(111)-oriented polar orthorhombic ZrO₂ (space group Pca2_1) between short-circuited (0001)-oriented ruthenium electrodes, 6 cation planes thick, hcp Ru strained to fit the film, abrupt single-domain model, polarization counted from cubic fluorite, polarized from bottom to top, with one O vacancy just above cation plane 1 from the bottom (by its place in the cubic fluorite), on a site that is threefold in the bulk, one per 46 Å², neutral cell by PBEsol on r2SCAN+rVV10 geometries (remark: not checked against measurements; the vacancy moved to another sort of site, and these values are for that one) → defect formation energy of the vacancy (chemical potential from O₂ at 0 K, no correction applied) 3.44 eV
the reaction SiH2I2* → SiHI2* + H* on Si-terminated IrSi(011) (axes b < a < c) precovered with 5.1 F per nm², 1.57 nm² cell by RPBE//rev-vdW-DF2 (remark: the saddle is mainly another motion than the bond's breaking) → transition-state energy relative to the separately adsorbed products 1.42 eV
hexagonal BN, complex formed by N on the B site and N on the B site, at the measured lattice, charge -1, spin 1/2, about C1 symmetry, nucleus: B with 3 N at 1.43 to 1.44 Å, 2.43 Å from the atom with the most spin by HSE (remark: a lower, rearranged state exists; in a test radical the isotropic part was over 25% off the all-electron value) → a_iso(¹¹B) 13.8 MHz, b(¹¹B) (A∥ = a + 2b) 1.93 MHz
hexagonal GaN, complex formed by the Ga self-interstitial and a P atom occupying a N lattice site, net spin 0 μB at charge +3 and 1 μB at charge +2, in a metastable form at charge +3 by r²SCAN (remark: one charge is never the lowest (negative U); such values missed their lab check) → E_rel (q = +3, from the q = +2 geometry) 0.78 eV, Huang–Rhys S of the final charge state +3 after a vertical transition at the geometry of charge state +2 31, 1D effective phonon energy ħΩ, charge +3, +3/+2 CCD 21 meV, E_rel (q = +2, from the q = +3 geometry) 0.63 eV, Huang–Rhys S of the final charge state +2 after a vertical transition at the geometry of charge state +3 29, 1D effective phonon energy ħΩ, charge +2, +3/+2 CCD 17 meV
gas-phase ion-pair formation e⁻ + TiCl2(NMe2)2 → TiCl2(NMe2)⁻ + NMe2⁺ (rearranged) + e⁻ by ωB97M-V//ωB97X-D3(BJ) (remark: not checked against measurements) → thermochemical threshold Eth(0 K) 7.48 eV
initially bare Ge(100), with buckled dimers (p(2×2)), then modified (added HCl: 3.1 per nm²), recoil ejection of H from the surface, kick along the outward normal to the H atom, which has 1 H-Ge bond to the surface and lies 0.52 Å below the highest atom, 1.28 nm² cell at 0 K by r2SCAN molecular dynamics (remark: not checked against measurements) → est. post-escape outward K.E. of H (recoil energy 3.32 eV) 0.08 eV, est. post-escape outward K.E. of H (recoil energy 4.731 eV) 1.53 eV
non-crystalline Ga-Zn oxide of metal composition Ga:Zn = 2:1, O atom (bonded to 3 Ga and 1 Zn; 2.69 Å from the defect) at an O vacancy (charge 0; the missing O was bonded to 2 Ga and 1 Zn; nearest metals Ga at 1.4 Å, Ga at 1.5 Å, Zn at 2.1 Å, Zn at 3.1 Å and Ga at 3.1 Å) by LAK on r2SCAN geometries (remark: such values missed their lab check; a learned potential made the glass) → C_Q(¹⁷O) 3.06 MHz
boron-doped GaSb (F-43m) with a dopant concentration of 5.5×10²⁰ atoms/cm³ (3.12% of the gallium replaced), periodic array of neutral dopants, at the undoped r2SCAN+rVV10 lattice, no spin-orbit coupling by TASK on r2SCAN geometries (remark: not checked against measurements) → conduction band edge shift ΔEc on doping (lowest split level) -0.169 eV, spectral weight (split conduction band edge, lowest level) 75 %, doping-induced shift of the second-lowest level of the split conduction band edge 0.179 eV, fraction of conduction-band-edge spectral weight in the second lowest of the split levels 22 %
gas-phase protolysis MnCp2 + CH3SH → Mn(CH3S)Cp + CpH by ωB97X-D3(BJ) (remark: a ground state's spin is unsure) → distance between the Mn and C atoms of the reacting bond in the first reactant 2.39 Å, Mn–C Mayer bond order in the first reactant (reacting bond) 1.41, Hirshfeld charge of Mn in the first reactant 0.37 e
Mo atom adsorbed on Mo/Si-terminated MoSi₂(110) (C11b phase), ideal cut by RPBE (remark: not checked against measurements; its lowest form is Mo on Si's site plus Si adatom; uses lower magnetic states in which it wasn't relaxed; this ideal face wouldn't be stable in equilibrium; may not be converged with the cell's size) → effective formation energy for the stoichiometric composition of the bulk at 300 °C, relative to that bulk 1.68 eV
hexagonal La₂O₃ [#164], Ti atom occupying a La lattice site, charge +2, spin 1/2, about Cs symmetry, nucleus: La with 7 O at 2.34 to 2.80 Å, 2.8 Å from the atom with the most spin, mean of 2 alike by DD-PBE0 on HSE06 geometries (remark: the isotropic part lacks core polarization) → A_iso(¹³⁹La) -10.8 MHz, anisotropic HF constant b of ¹³⁹La (defined by A∥ = a + 2b) -0.99 MHz
Si₀.₅Ge₀.₅(100)-(2×1) slab whose dimer atoms each carry one Cl, O atom (bonded to Si and Ge of the surface) of reacted O3 (split into 2 × O (on Si) and O (on Ge and Si)), coverage 0.82 per nm² by r2SCAN ΔSCF on r2SCAN+rVV10 geometries (remark: not checked against measurements; one random arrangement of the alloy; other products may be lower) → O 1s BE shift (reference: O attached to O in O₃ vapor) -5.14 eV, initial-state contribution to the O 1s core-level shift relative to O bonded to O in gas-phase O₃ -2.04 eV, final-state contribution ΔE_final to the O 1s BE shift from O bonded to a neighboring O in gaseous O₃ -3.10 eV
gas-phase dissociation Hf(NHtBu)(OMe)3 → Hf(OMe)3 + NHtBu by PBE0-D3(BJ)//ωB97X-D3(BJ) (remark: not checked against measurements) → ΔE_diss(0 K) 4.15 eV
SnF₄(001), reaction SnI3* + F* + SiI4(g) → SnI4* + SiFI3(g) at a top Sn atom (originally bonded to 6 F), 1.65 nm² cell by HSE06-D3(BJ)//r2SCAN+rVV10 (remark: not checked against measurements; a state may be metastable) → ligand uptake energy (negative = exothermic) -0.83 eV
additional nickel atom in an amorphous Si-rich SiN:H matrix with 13 atomic percent hydrogen, charge -1, Fermi level at mid-gap, mean over cells' lowest sites by PBEsol on r2SCAN geometries (remark: not checked against measurements; the glass is a bond-switching model; charge or spin leaves the guest in some cells) → solution energy referenced to bulk Ni 1.30 eV, solution energy with a gas-phase Ni atom as reference -4.16 eV
Cl/Al(100) at a coverage of 0.8 atoms/nm², recoil ejection of Cl from the surface, kick along the outward normal to the Cl atom, which has 2 Cl-Al bonds to the surface and is outermost, 1.27 nm² cell at 0 K by r2SCAN molecular dynamics (remark: not checked against measurements; the fragment may still share charge with the slab where its flight was stopped) → est. post-escape outward K.E. of Cl (recoil energy 3.972 eV) 0.12 eV
V_Si near the interface of SiO₂ on the 4H polytype of SiC, (112̄0) face, 6.8 Å into the 4H-SiC from interface 1, at a site bonded to 4 C by HSE (remark: one site in one model; this method missed its lab check) → vertical -1 → -2 trap level referenced to the VBM of 4H-SiC 2.90 eV, E(q = -2, geometry of q = -1) − E(q = -2, relaxed geometry) 0.39 eV, vertical -2 → -1 trap level referenced to the VBM of 4H-SiC 2.15 eV, E(q = -1, geometry of q = -2) − E(q = -1, relaxed geometry) 0.36 eV, mass-weighted structural difference between the equilibrium geometries in charge states -1 and -2 0.9 amu^½ Å
a free-standing (001) film of 6 cation layers cut from tetragonal (P42/nmc) ZrO2, indexed on a 3.6 × 3.6 × 5.2 Å cell, with 1 × (O replaced by 2 F) on each face per 26 Å² cell by r2SCAN on r2SCAN+rVV10 geometries (remark: not checked against measurements; the film left that phase as it relaxed, and what it became depends on the search) → surface excess energy per unit area, averaged over the top and bottom surfaces and referenced to the crystal and free HF and H₂O at 0 K -0.307 J/m2, formation energy relative to bulk monoclinic P21/c and gas-phase HF and H₂O at 0 K -2.7 meV per cation
outward F diffusion at the Al-terminated (110) facet of γ-TiAl, indices of the four-atom cell, the most weakly bound atom of an adsorbed layer of 10.2 F atoms/nm² (7 per cell), with the others left on the surface, from its most stable site 2.15 to 5 Å deep to that up to 2.15 Å deep by BEEF-vdW on rescaled rev-vdW-DF2 geometries (remark: not checked against measurements; a whole plane shifted sideways, so it may depend on the slab's size; not the effective barrier, as the route passes a lower minimum that would trap the atom) → energy of the saddle point relative to the starting site, without zero-point energy 0.21 eV
the aqueous cleavage of the Si-N bond of SiF3-N(CH3)2 (a cluster model of SiCN) by water, 3 further explicit waters, in pure water, associative path by ωB97M-V/SMD//B3LYP-D4 (remark: this method missed its lab check) → electronic energy of the fourth transition state relative to the separated reactants (Si-N breaks and 2 H transfers) -58.2 kJ/mol, electronic energy of the exit-channel complex relative to the separated-reactant asymptote -167.3 kJ/mol
reaction Sc(Me-amd)Cp2* → ScCp2* + Me-amd* on Al/Sc-terminated Al3Sc(111) precovered with 2.0 Me-amd per nm², 2.03 nm² cell, Me-amd: N,N'-dimethylacetamidinate by harmonic transition-state theory on r2SCAN+rVV10//rev-vdW-DF2 (remark: the same calculation in rev-vdW-DF2 missed its lab check on clean surfaces' barriers; may be too fast, as any rise to the separated fragments isn't counted) → decadic logarithm of the forward rate coefficient in s⁻¹ at 200 °C -19.1, decadic logarithm of the forward rate coefficient in s⁻¹ at 300 °C -14.2, decadic logarithm of the forward rate coefficient in s⁻¹ at 400 °C -10.7, log10 γ (reaction probability per gas-phase collision with the surface, no blocking by the layer, 300 °C) -25.4
an adlayer of atomic C on Al-terminated D023-ZrAl3(110), 1.47 nm² cell by r2SCAN+rVV10//rev-vdW-DF2 (remark: not checked against measurements; lies above a mixture of thinner and denser layers in rev-vdW-DF2) → adlayer formation energy per adsorbate at 2.0/nm², with gaseous CH₄ and H₂ as reference states 2.25 eV
tetragonal SrTiO3 [I4/mcm], Tc on Ti's site, charge 0, spin 3/2, about C1 symmetry, nucleus: O with 2 Ti at 1.88 to 2.04 Å and 2 Sr at 2.66 to 2.70 Å, 4.4 Å from the atom with the most spin by DD-PBE0 on HSE06 geometries (remark: some of the distortion may be the host's own) → isotropic ¹⁷O HFCC -0.20 MHz, ¹⁷O anisotropic hfi parameter (A∥ − a)/2 -0.41 MHz, ¹⁷O quadrupolar coupling constant CQ -0.90 MHz, Voronoi spin population of the atom 0.006 electrons
one H atom captured in an O vacancy in a-InGaMgO_x (In:Ga:Mg = 1:1:1), mean over sites, Fermi level at the conduction band minimum, against ½O2 and ½H2 by HSE06 (relaxed in HSE06) (remark: a learned potential made the glass; not checked against measurements; some of its traps are shallow in r2SCAN, and may ionise in a larger cell) → formation energy in charge state -1 4.14 eV
non-crystalline In-Ga oxide of metal composition In:Ga = 1:1, O atom (neighbours In at 2.04 Å (which has 5 O), In at 2.07 Å (5 O), In at 2.10 Å (5 O); 2.58 Å from the defect) at an O vacancy (charge +2; the missing O was bonded to 3 In and 1 Ga; nearest metals In at 2.4 Å, In at 2.5 Å, Ga at 2.7 Å, In at 2.7 Å and Ga at 3.2 Å), 1 eV broadening, energy scale calibrated to ZnO's measured peak by LAK with a full core hole on r2SCAN geometries (remark: such values missed their lab check; a learned potential made the glass; the structure isn't a minimum in HSE06) → O K-edge absorption threshold (taken at a cross-section of 0.25 Mb) 531.16 eV, E_centroid (O K-edge XAS, 528–548 eV) 538.37 eV, oxygen K-edge absorption peak energy (1st of 3 peaks) 532.9 eV, energy of the 2nd of 3 maxima in the oxygen K-edge X-ray absorption spectrum 539.1 eV, oxygen K-edge NEXAFS peak position (3rd peak out of 3) 546.6 eV
amorphous In-Ga-Zn oxide (In:Ga:Zn = 1:2:1), In atom (bonded to 6 O; 2.70 Å from the defect) at interstitial H (charge -1; as a hydroxyl; nearest metals Zn at 2.2 Å, Ga at 2.2 Å, In at 2.7 Å, Zn at 2.8 Å and Ga at 3.1 Å) by HSE06 on r2SCAN geometries (remark: such values missed their lab check, which had only other elements; a learned potential made the glass; metals trap two of the electrons, and in HSE06 such forms are almost never as stable as charge +1) → QCC C_Q for In-115 -172 MHz
N(CH₃)₂ on the Si-terminated (101̄2) surface of NbSi₂ precovered with 5.9 C/nm², 1.53 nm² cell by rev-vdW-DF2 (remark: the surface itself rearranges; the layer rearranges into a lower form than its reference; the search may have missed a lower arrangement of the layer; the layer is metastable) → net adsorbate charge (Bader partitioning of the electron density) -0.70 e, work function shift upon adsorption -0.33 eV, largest harmonic frequency of the adsorbed species 2999 cm^-1
gaseous ZrCp2, name: bis(cyclopentadienyl)zirconium by G0W0@ωB97X-D3(BJ)//ωB97X-D3(BJ) (remark: not checked against measurements) → binding energy of the occupied level numbered 7 from the HOMO, degenerate sets counted once 12.9 eV, binding energy of the occupied level numbered 8 from the HOMO, degenerate sets counted once 13.2 eV, binding energy of the occupied level numbered 9 from the HOMO, degenerate sets counted once 13.5 eV, binding energy of the occupied level numbered 10 from the HOMO, degenerate sets counted once 17.3 eV, binding energy of the occupied level numbered 11 from the HOMO, degenerate sets counted once 17.8 eV, binding energy of the occupied level numbered 12 from the HOMO, degenerate sets counted once 22.2 eV
H-terminated 2×1 diamond(100) surface (one H per dimer atom) carrying 3.0 adsorbed HF per nm², 1.01 nm² cell by rev-vdW-DF2//r2SCAN+rVV10 (remark: a rebuilt layer, which a real surface needn't reach; r2SCAN+rVV10 missed its lab check on level shifts) → modification-induced vacuum level shift, measured against the potential deep inside the slab 0.75 eV
the reaction Si2H6* → 2 SiH3* on Si-terminated MnP-type RhSi(011) (axes b < a < c) precovered with 12.6 Si per nm², 1.58 nm² cell by r2SCAN+rVV10//rev-vdW-DF2 (remark: the same calculation in rev-vdW-DF2 missed its lab check on clean surfaces' barriers; the search may have missed a lower arrangement of the layer) → activation energy from the adsorbed reactant 0.76 eV, transition-state energy relative to the separately adsorbed products 1.94 eV, transition-state level on the energy profile, with the gas-phase reactant as zero 0.34 eV
cubic BN (F-43m) with C on 1.56% of the B sites (1.3×10²¹ cm⁻³), periodic array of neutral dopants, at the undoped r2SCAN lattice, site symmetry 3m, no spin-orbit coupling by HSE06 on r2SCAN geometries (remark: not checked against measurements; other states lie between the host-like edges) → calculated change in the gap between the host-like VBM and CBM on doping -0.050 eV, calculated energy gap between the highest occupied and lowest unoccupied bands of the doped cell on the k-point mesh 1.778 eV
Al₄Sb₃As [#215], interstitial Na atom, an ordered alloy, in the growth that favours it most, with chemical potentials relative to the elements of -0.67 eV for Na by r2SCAN+rVV10 with HSE06 band edges + a hydrogenic model with r2SCAN's band mass (remark: a lower state may be missing; not checked against measurements) → ΔEf(q = 0) with the Fermi energy at the VBM 1.22 eV